First-principles data

formula, space group, functional, result
SnZrS3Se, Cm, LDA (VWN), calculated bandgap energy 0.00 eV
Zn2SiO4 (zinc silicate), Cmmm, optB88-vdW, directionally averaged hole effective mass (harmonic mean) 2.086 m_e